DFT results

Compound & Symmetry & Functional & Theoretical band gap [eV] \\
\hline
potassium cuprate(III) & No. 63 & HSE06 & 3.00 \\